Calculated properties

Task: estimate the DFT-LDA result for Ga2SbP (space group Pmc21) (remark: doubtful: the gap is so narrow that the bands may be crossed or inverted).
Answer: calculated band gap 0.07 eV

Q: What does DFT (r2SCAN) give for Mn1 Rh1 Ru1 Si1 (space group F-43m, no. 216)?
A: The electronic DOS in a window of about ±0.4 eV centered on the Fermi energy is 0.450 states/eV per atom, the spin polarization ratio near the Fermi energy is 90.05 % and the largest local spin magnetic moment μ<sub>spin</sub> is 3.588 Bohr magnetons.

Q: What does MACE-MPA-0 (machine-learned potential) give for gallium substituting for germanium in Cl6 Ge1 Li2 Pb1 (space group R3, no. 146) (on 1 of 4 sublattice sites)?
A: The ΔE<sub>sub</sub> is 0.12 eV.

Task: estimate the hybrid DFT (HSE06) result for antimony substituting for selenium in Ag2 Cd1 S3 Se1 Si1 (space group Cm, no. 8) (on 1 of 4 sublattice sites) (remark: doubtful: it includes the strain energy of another functional's geometry).
Answer: ΔE<sub>sub</sub> 1.98 eV

Q: What does rVV10 give for a 2D sheet of Br1 H3 O1 (space group R3m, no. 160) (number of layers: 1) (remark: doubtful)?
A: The electron affinity (EA) is 2.73 eV.

Task: estimate the HSE06+D3(BJ) result for bismuth substituting for hafnium (next to 6 Se) in Hf2 Se4 Sn1 Te2 (space group P3m1, no. 156) (on 1 of 8 sublattice sites).
Answer: electronic DOS in a window of about ±0.4 eV centered on the Fermi energy 0.189 states/eV per atom

Q: What does HSE12 give for the (11-20) surface of CaAlSiH (space group P3m1) (6.2 Å film)?
A: The electron affinity (EA) is 3.54 eV.

Task: estimate the HSE03 result for Co1 Ni1(0 0 1) surface (space group Pnma, no. 62) (d<sub>slab</sub> = 9.9 Å).
Answer: magnetic moment 1.41 Bohr magnetons per atom

Q: What does DFT (PBEsol) give for silver substituting for niobium in anti-NiAs-type niobium mononitride (on 1 of 18 sublattice sites)?
A: The electronic DOS in a window of about ±0.4 eV centered on the Fermi energy is 0.265 states/eV per atom.

Q: What does hybrid DFT (HSE06) give for a neutral hafnium vacancy defect (next to 8 Ru) in Hf3 Ir1 Ru2 (space group P4/mmm, no. 123) (24-atom cell, μ<sub>i</sub> = μ<sub>i</sub>(pure element)) (remark: doubtful: it includes the strain energy of another functional's geometry)?
A: The formation enthalpy is 3.31 eV.

Task: estimate the DFT (PBEsol) result for bismuth substituting for sulfur (site 1 of 2) in Ca5 S6 Sr1 (space group C2/m, no. 12) (on 1 of 18 sublattice sites).
Answer: net spin magnetization integrated over the cell 1 Bohr magnetons and largest local spin magnetic moment μ<sub>spin</sub> 0.373 Bohr magnetons

Task: estimate the DFT (r2SCAN) result for a neutral titanium vacancy defect in As1 N1 Ti2 (space group P6<sub>3</sub>/mmc, no. 194) (32-atom host supercell).
Answer: average outward breathing displacement of the defect's nearest neighbours 0.114 Å and maximum change in position of a host atom 0.114 Å